## hexagonal Ba$_{5}$P$_{3}$O$_{12}$Br [#176]
DFT (r2SCAN) results
vibrational Helmholtz free energy at 50 K: 71 meV atom⁻¹
vibrational Helmholtz free energy at 100 K: 68 meV atom⁻¹
vibrational Helmholtz free energy at 200 K: 53 meV atom⁻¹
vibrational Helmholtz free energy at 298 K: 31 meV atom⁻¹
vibrational Helmholtz free energy at 600 K: -71 meV atom⁻¹
vibrational Helmholtz free energy at 1000 K: -260 meV atom⁻¹